DFT results

formula	case	method	remark	I 3d5/2 XPS peak position on a binding-energy scale zeroed at the adsorbate-free surface's vacuum level and calibrated with one measured line [eV]
hydroxylated monoclinic HfO2(-111), with 2.3 terminal OH and 2.3 bridging OH per nm²	I atom (bonded to Hf) of intact adsorbed HfI4, coverage 0.76 per nm²	HSE06 ΔSCF on r2SCAN+rVV10 geometries	its lab check passed, but had no case like this; at best metastable, as a reacted form is lower; a bond of the surface opens	624.83